Task: estimate the TASK on r²SCAN geometries result for α-Ga2O3 (R-3c) with Zr on 1.56% of the Ga sites (6.5×10²⁰ cm⁻³) (periodic array of neutral dopants, at the undoped r2SCAN lattice, no spin-orbit coupling) (remark: not checked against measurements).
Answer: mean energy of the Zr d level in the conduction band (above the valence band edge) 6.11 eV, bottom of the Zr d level in the conduction band (above the valence band edge) 6.04 eV, top of the Zr d level in the conduction band (above the valence band edge) 6.23 eV, filling of the Zr d level in the conduction band 0.0 % and share on Zr of the Zr d level in the conduction band 71 %